First-principles data

r2SCAN+rVV10 predicts that a film of orthorhombic Y₃Ge₅ (010) on monoclinic bismuth oxide (010) has a shortest film–substrate distance of 2.13 angstrom and an interface dipole of 0.110 eV.
r2SCAN+rVV10 predicts that a film of hexagonal Ta₅N₆ (101̄0) on orthorhombic Rb₂PtS₂ (001) has a shortest film–substrate distance of 2.44 angstrom and an interface dipole of 3.75 eV.